Simulation summary

HSE06 predicts that La2InCu in #225 has a stiffness matrix element C44 of 23.32 GPa, a Poisson's ratio from the Hill-averaged bulk and shear moduli of 0.323, a longitudinal acoustic velocity (polycrystalline average) of 3.371 km/s, a transverse wave speed cT in a polycrystalline solid of 1.724 km/s and a Debye temperature from elastic constants of 187.4 K. HSE06 predicts that LiRhNiIn in #216 has a stiffness matrix element C44 of 64.64 GPa, a Poisson's ratio from the Hill-averaged bulk and shear moduli of 0.331, a longitudinal acoustic velocity (polycrystalline average) of 4.747 km/s, a transverse wave speed cT in a polycrystalline solid of 2.386 km/s and a Debye temperature from elastic constants of 330.9 K. MACE-MPA-0 (machine-learned potential) predicts that diindium pentatelluride in #87 has a stiffness matrix element C44 of 10.98 GPa, a highest Γ-point phonon frequency of the simulation cell of 173.5 cm-1, a Poisson's ratio from the Hill-averaged bulk and shear moduli of 0.158, a longitudinal acoustic velocity (polycrystalline average) of 2.235 km/s, a transverse wave speed cT in a polycrystalline solid of 1.425 km/s and a Debye temperature from elastic constants of 140.2 K. MACE-MPA-0 (machine-learned potential) predicts that BeZn4S2Se3 in #160 has a stiffness matrix element C44 of 25.79 GPa, a Poisson's ratio from the Hill-averaged bulk and shear moduli of 0.305, a longitudinal acoustic velocity (polycrystalline average) of 4.785 km/s, a transverse wave speed cT in a polycrystalline solid of 2.533 km/s and a Debye temperature from elastic constants of 304.6 K. HSEsol gives MgYSn2 in #123 a stiffness matrix element C44 of 27.61 GPa, a Poisson's ratio from the Hill-averaged bulk and shear moduli of 0.322, a longitudinal acoustic velocity (polycrystalline average) of 4.015 km/s, a transverse wave speed cT in a polycrystalline solid of 2.059 km/s and a Debye temperature from elastic constants of 238.6 K. MACE-MPA-0 (machine-learned potential) predicts that Sr3Sc4O9 in #146 has a stiffness matrix element C44 of 37.98 GPa, a Poisson's ratio from the Hill-averaged bulk and shear moduli of 0.290, a longitudinal acoustic velocity (polycrystalline average) of 6.797 km/s, a transverse wave speed cT in a polycrystalline solid of 3.699 km/s and a Debye temperature from elastic constants of 508.6 K. PET-OMat-S (machine-learned potential) predicts that NaRhTe2 in #160 has a stiffness matrix element C44 of 6.57 GPa, a Poisson's ratio from the Hill-averaged bulk and shear moduli of 0.360, a longitudinal acoustic velocity (polycrystalline average) of 2.996 km/s, a transverse wave speed cT in a polycrystalline solid of 1.401 km/s and a Debye temperature from elastic constants of 158.2 K. MACE-MPA-0 (machine-learned potential) gives Ba3La4O9 in #146 a stiffness matrix element C44 of 21.28 GPa, a Poisson's ratio from the Hill-averaged bulk and shear moduli of 0.342, a longitudinal acoustic velocity (polycrystalline average) of 4.662 km/s, a transverse wave speed cT in a polycrystalline solid of 2.284 km/s and a Debye temperature from elastic constants of 280.8 K.